Computed values

With PBEsol, we obtain for orthorhombic Mn₂Co₂N (manganese cobalt nitride) (space group Cmmm) (+3% [010]/[100] shear strain) (remark: doubtful: the cell may not be fully relaxed) a density of states within about 0.2 eV of the Fermi level of 0.726 states/eV per atom, a spin polarisation near the Fermi level of 38.48 %, an energy relative to the unstrained cell of 2.663 meV/atom and a shear stress of 2.902 GPa.
Calculations on a two-dimensional structure of S₃Sb₂ (in-plane εxx = εyy = +0.8%) with PBE (remark: doubtful) yield a hole mass (harmonic mean over directions) of 0.463 m_e.
With PBE+D3(BJ), we obtain for trigonal ReS₂Se₂Sn (space group P3m1) a formation energy of -0.15 eV/atom.
Calculations on B3 BeSe with GFN1-xTB (tight binding) yield a longitudinal speed of sound in a polycrystal of 6.480 km/s, a transverse speed of sound in a polycrystal of 4.019 km/s and an elastic Debye temperature of 513.0 K.